First-principles data

Cd2Ge7O16 (P-4b2, No. 117), gap: HSE06, wavelength: 589, thickness: 500 | r²SCAN | calculated Kane energy of the transition across the least direct gap 1.37 eV
Cu2La3Sn3 (Cmcm, No. 63) | r²SCAN | bulk modulus 66 GPa
B2Co5Ta3 (P4/mbm, No. 127) | r²SCAN | formation energy -0.37 eV/atom
In2Mo3O12 (Pbcn) | HSE06 | electronic permittivity 2.80 | lowest optical vibration at Γ 26 cm⁻¹ | highest vibration at Γ, with the longitudinal shift 1036 cm⁻¹
Dy6IrO12 (R-3, No. 148) | r²SCAN | volume 13.4 Å³/atom
Ba2CuLiN2 (P4_2/mnm, No. 136) | Meep, on r2SCAN+rVV10 | wire-grid extinction ratio at 193 nm 18.6 dB | wire-grid transmittance at 193 nm 28 %
MoO6Pb3 (C2/c, No. 15) | DD-RSH-CAM with spin-orbit coupling | calculated excess of the least direct gap over the band gap by DD-RSH-CAM 0.00 eV
BiMn2O6 (P-31m, No. 162) | r2SCAN, for the best-conducting or the mean polarisation (remark: above a zero of ε1 at 0.48 eV that is too damped to count) | energy of the lowest plasmon for the best-conducting or the mean polarisation 10.13 eV
CuPt-ordered Ga0.5Al0.5As (R3m, No. 160) | HSEsol, of the electrons alone, at long wavelengths | birefringence 0.012 | refractive index 3.075
Ba2BiNbO6 (R-3) | r2SCAN with the gap of HSE06, with independent particles | film's extinction coefficient k at 193 nm 1.69 | film's refractive index n at 193 nm 2.12
Se2Te (C2, No. 5) | r2SCAN+rVV10 | shear modulus 13 GPa | Young's modulus 34 GPa
(10-12)-oriented CSc2Tl surface (P6_3/mmc, No. 194) | r2SCAN+rVV10 | work function 3.26 eV
Ba2O6TeZn (Fm-3m, No. 225), temperature: 300 | HSE06 | lattice thermal conductivity in its best direction at 300 K by the Boltzmann equation in HSE06 3.76 W/(m K) | mean lattice thermal conductivity with one isotope of each element at 300 K by the Boltzmann equation in HSE06 3.78 W/(m K) | share of the heat-carrying phonons' scattering that is by four-phonon collisions at 300 K by the Boltzmann equation in HSE06 15.5 % | free path beyond which half of the heat is carried at 300 K by the Boltzmann equation in HSE06 9.9 nm | lattice thermal conductivity along a at 300 K by the Boltzmann equation in HSE06 3.76 W/(m K) | lattice thermal conductivity along b at 300 K by the Boltzmann equation in HSE06 3.76 W/(m K)
cubic double perovskite Ba2O6ScTa | r²SCAN | net magnetic moment 0.00 μB/atom
Zr2GeTe (R3m), (01-15) surface | r2SCAN+rVV10 | surface energy 1.17 J/m2
MgSb2Sn2 (Cmc2_1, No. 36) | Ziman's formula (on r2SCAN's electron-phonon coupling, with PBEsol's spin-orbit correction) | rise of the phonon-limited resistivity with temperature at 300 K in r2SCAN, with any correction for spin-orbit coupling 0.339 % per K
Mn3Co4Ga (I4/mmm) | r²SCAN | net magnetic moment 1.52 μB/atom
Ag2MgSn (Fm-3m, No. 225) | r2SCAN, with independent particles | film's extinction coefficient k at 248 nm 2.06 | film's refractive index n at 248 nm 0.48
Ca3SnF2 (Pnma), temperature: 300 | r²SCAN | lattice thermal conductivity in its best direction at 300 K by the Boltzmann equation in r2SCAN 3.16 W/(m K) | mean lattice thermal conductivity with one isotope of each element at 300 K by the Boltzmann equation in r2SCAN 2.04 W/(m K) | share of the heat-carrying phonons' scattering that is by four-phonon collisions at 300 K by the Boltzmann equation in r2SCAN 13.7 % | free path beyond which half of the heat is carried at 300 K by the Boltzmann equation in r2SCAN 7.8 nm | lattice thermal conductivity along a at 300 K by the Boltzmann equation in r2SCAN 1.66 W/(m K) | lattice thermal conductivity along b at 300 K by the Boltzmann equation in r2SCAN 1.22 W/(m K)
Lu6WO12 (R-3) | HSE06 | calculated least direct gap 4.42 eV
BaNbO6SrZr (P4mm, No. 99) | r²SCAN | bulk modulus 173 GPa
Dy2MgO6Re (P2_1/c, No. 14), temperature: 300 | Boltzmann equation in r2SCAN+U (remark: without scattering by spins) | mean lattice thermal conductivity at 300 K by the Boltzmann equation in r2SCAN+U 4.71 W/(m K) | lattice thermal conductivity in its worst direction at 300 K by the Boltzmann equation in r2SCAN+U 4.37 W/(m K)
CaLu2Te4 (P2/m) | r2SCAN+rVV10 | density 6.49 g/cm³ | energy above competing phases 12 meV/atom | cohesive energy 4.70 eV/atom; vs experiment: CaLu2Te4 (rhombohedral): density 6.42 g/cm³
Ca2Se3Y (P-3m1, No. 164) | PBEsol | net magnetic moment 0.00 μB/atom